## CsLiSeO4 (space group F-43m), neutral Li vacancy, 56-atom cell
r²SCAN+rVV10 results
net spin moment of the cell: 1 μB
largest spin moment on one atom: 0.079 μB

## Sn₆SiO₈ (space group F4̄3m, #216), Bi_Sn defect, with 16.7% bismuth
r2SCAN results
net spin moment of the cell: 1 μB
largest spin moment on one atom: 0.142 μB

## BaMnF₄ (space group Cmc2₁, #36), Fe_Mn defect, substitution level 1/4
PBEsol results
remark: not the ground state
net spin moment of the cell: 19 μB
largest spin moment on one atom: 4.284 μB

## CsLaPbF₆ (space group P3, #143), Fᵢ⁰ defect, 27 atoms per supercell
r²SCAN+rVV10 results
net spin moment of the cell: 1 μB
largest spin moment on one atom: 0.223 μB

## wolframite-type MgWO₄, As_O defect (next to 1 W), substitution level 1/16
r²SCAN+D3(BJ) results
net spin moment of the cell: 1 μB

## Ga₂Al₃N₅ (space group R3m, #160), Zn_Al defect (site 1 of 3), substitution level 1/21
HSE06 results
remark: doubtful
net spin moment of the cell: 0.000 μB
largest spin moment on one atom: 0.041 μB

## SrCoSeO₆ (space group P312, #149), Srᵢ⁰ defect, 27 atoms per supercell
HSE06 results
remark: doubtful: the run may have ended in a false, metastable or unconverged electronic or spin state
net spin moment of the cell: 1 μB
largest spin moment on one atom: 0.663 μB

## tetragonal AgInSe₂, W_In defect, substitution level 1/8
TASK results
remark: doubtful
net spin moment of the cell: 1.074 μB
largest spin moment on one atom: 0.892 μB

## Al2SiO5 (space group Pnnm), Ga substituting for Si, 1 in 4
PBEsol+SOC results
net spin moment of the cell: 0.999 μB
largest spin moment on one atom: 0.448 μB
largest orbital moment on one atom, in size: 0.002 μB

## NaPb₂O₆I (space group P2₁/c, #14), N_O defect (site 3 of 3), substitution level 1/24
PBEsol results
net spin moment of the cell: 1 μB
largest spin moment on one atom: 0.411 μB

## Na2LiIrCl6 (space group R3), neutral Na interstitial, 40-atom cell
r²SCAN+D3(BJ)-ATM results
net spin moment of the cell: 1 μB
largest spin moment on one atom: 0.228 μB

## KSe (space group P6̄2m, #189), Kᵢ⁰ defect, 36 atoms per supercell
PBEsol results
remark: doubtful: the moment doesn't fit the electron count, so bands are partly filled on this k-mesh
net spin moment of the cell: 0.746 μB
largest spin moment on one atom: 0.041 μB

## ZnGeO₃ ilmenite, Mn_Zn defect, substitution level 1/8
PBEsol+U results
net spin moment of the cell: 5.001 μB
largest spin moment on one atom: 4.599 μB

## OsTlCl₆ (space group R3̄m, #166), Cl_Os⁰ defect, 32 atoms per supercell
PBEsol results
net spin moment of the cell: 3 μB
largest spin moment on one atom: 1.540 μB

## BaTi₂AlO₆ (space group Cm, #8), Vac_Ti⁰ defect (6-fold site), 30 atoms per supercell
HISS results
net spin moment of the cell: 1 μB

## 6H-Ba₄Ta₂O₉ (space group P6₃/m, #176), Mn_Ta defect, substitution level 1/4
PBEsol results
net spin moment of the cell: 2 μB
largest spin moment on one atom: 1.635 μB